## V2Si2O7 (C2/m), B substituting for Si, 1 in 6
r²SCAN results
total spin moment ms of the cell: 11 μB
largest single-site spin moment (m_max): 1.592 μB

## Cu-Sn compound CuSn₂ (Pnma), (001) face, 5.9 Å film
GGA-PBEsol results
surface energy γ: 0.47 J/m2

## silver copper oxide AgCu₂O₄ (C2/c), point defect Pt(Cu), 1 in 8
GGA-PBEsol results
energy of substitution: -0.16 eV

## Zr-Pd-In compound ZrPdIn₂ (P4/mmm), point defect Inᵢ (q = 0), 32-atom cell
HSE results
near-Fermi-level density of states (DOS, window half-width ≈ 0.4 eV): 0.357 states/eV per atom

## alpha-boron trioxide, point defect Fᵢ (q = 0), 45-atom cell
r²SCAN results
maximum change in position of a host atom: 0.724 Å

## W-Mo-Pt compound W₂Mo₇Pt₃ (Pm), point defect Hf(W) (site 2 of 2), 1 in 4
HSE results
near-Fermi-level density of states (DOS, window half-width ≈ 0.4 eV): 0.639 states/eV per atom

## Cu2ZnSiSe4 (Pmn21), Ag substituting for Si, 1 in 4
r²SCAN results
unit cell dimension a: 7.816 Å
unit cell dimension b: 6.775 Å
unit cell dimension c: 6.492 Å
avg. dopant–NN distance (4 neighbors): 2.544 Å
volume change per atom: 1.693 %

## Ti4N4SO (Cm)
r²SCAN+D3(BJ) results
mean high-frequency relative permittivity: 6.380
direction-averaged n(0): 2.526